Computed values

[DFT-r2SCAN] KNaBeGeCl6 (R3): elastic stiffness c44 = 6.38 GPa, highest zone-center phonon frequency of the computed cell = 715.9 cm^-1, mixing enthalpy with respect to R3 K2BeGeCl6 and R3 Na2BeGeCl6 = 5.235 meV per atom, ν (Hill average) = 0.355, aggregate compressional wave velocity VP = 3.172 km/s, polycrystalline transverse sound velocity = 1.503 km/s
[DFT-HSE06] YCu3Al2 (Cmcm), neutral Cu-on-Al antisite, relative to the pure elements, supercell of 24 atoms (remark: doubtful: it includes the strain energy of another functional's geometry): formation energy E_f = 0.67 eV
[DFT-PBEsol] WS3 (P6/mmm): average volume per atom = 27.3 A^3/atom
[PET-OMAD-S (machine-learned potential)] In2GaAlSb4 (P-4m2), Si on the Ga site, substituted fraction x = 1/4: ΔE_sub = 0.87 eV
[r2SCAN+D3(BJ)] Zr2S3OI4 (P1) (remark: doubtful): direction-averaged hole mass mh (harmonic mean) = 2.262 m0
[optB88-vdW] TiMo2Al2, (100) slab, approximately 10 Å thick, indexed in the ordered unit cell, with Co on the outermost Al sites: D(E) averaged from about 0.2 eV below to about 0.2 eV above EF = 1.013 states/eV per atom, spin polarization near EF = -13.96 %, maximum local spin moment = 1.075 Bohr magnetons
[DFT (LDA)] famatinite-type In3GaAs4 (I-42m), neutral In-on-Ga antisite, periodic cell with 32 atoms: calculated HOMO-LUMO energy gap ΔEHL = 0.000 eV
[DFT-HSE06] AlBiS2 (R-3m), (11-20) surface, 5.2 Å slab: E_vac − E_CBM = 4.93 eV
[DFT-r2SCAN] Rb2TeBr2Cl2I2 (C2/m): direction-averaged hole mass mh (harmonic mean) = 1.137 m0, arithmetic mean of the Voigt and Reuss shear moduli = 4.91 GPa, VRH Young's modulus = 12.72 GPa, mixing enthalpy with respect to I4/m Rb2TeBr4I2 and I4/m Rb2TeCl4I2 = -0.145 meV per atom, ν (Hill average) = 0.294, aggregate compressional wave velocity VP = 2.093 km/s
[DFT-r2SCAN] YFeF6 (Fm-3m) (remark: doubtful): direction-averaged hole mass mh (harmonic mean) = 1.371 m0
[SCAN+rVV10] Mo2SSeTe2 (Cm), nanosheet, 4L (remark: doubtful): E_vac − E_CBM = 4.45 eV
[PET-OMAD-S+D3(BJ) (machine-learned potential)] SbAsTe3 (Pnma): lowest zone-center optical phonon frequency (negative if imaginary) = 24.15 cm^-1